At the PBEsol level, RuCu4Al10 in No. 166 (biaxially strained by +0.8% in the (0001) plane) shows a mean atomic volume of 16.1 Å^3/atom.
At the revTPSS level, W2C in Pnnm shows a density of states within about 0.2 eV of the Fermi energy of 0.500 states/eV per atom and an energy relative to the P-31m phase of -13.11 meV atom⁻¹.